| Formula | Symmetry | Case | observed | Method | Remark | Result |
|---|---|---|---|---|---|---|
| wurtzite HgTe | P63mc | (10-10) surface, 4.0 Å film | HgTe (F-43m): electron affinity = 5.5 eV | r2SCAN | - | E_vac − E_CBM 4.06 eV |
| Cd2ZnS2Se | Imm2 | (100) surface, 4.1 Å film | - | PBEsol | - | E_vac − E_CBM 3.72 eV |
| ordered Ge1.5Si1.5N4 | #166 | neutral Si-on-Ge antisite defect (Si(Ge)) (4-fold site), 28-site supercell, all Δμ = 0 relative to the elemental phases | - | PBEsol | doubtful: it includes the strain energy of another functional's geometry | formation energy E_f -1.82 eV |
| Ta2NbGe6 | #21 | - | - | PET-OMAD-S (machine-learned potential) | - | bulk modulus 155 GPa |
| FeSi-type PtAl | - | (001) surface, 4.9 Å thin film | - | PBE | - | D(E) averaged from about 0.2 eV below to about 0.2 eV above EF 0.399 states/eV per atom |
| ZrNi4As2 | P42/mnm | (001) surface, 9.3 Å film | - | PBEsol | - | workfunction 4.57 eV |
| PbSnSeTe | R3m | (11-20) surface, 6.6 Å film | - | PBE | - | computed Eg 0.35 eV |
| rutile GeO2 | - | N incorporated on the O sublattice (N(O)), substitution level 1/16 | undoped GeO2 (rutile, P42/mnm): band gap = 4.68 eV | r2SCAN | - | computed largest energy gap near the Fermi level 1.672 eV; computed HOMO-LUMO energy gap ΔEHL 1.672 eV |